Calculated properties

Compound  Symmetry  Case  Theory  Result
Rh2Pt  P-3m1, no. 164  (0001) surface, film thickness 13.2 Å  HSE03+SOC  E_vac − EF 5.14 eV
BaO6Cl2  Fdd2, no. 43  (010) surface, film thickness 6.7 Å  r²SCAN  surface energy γ 0.23 J m-2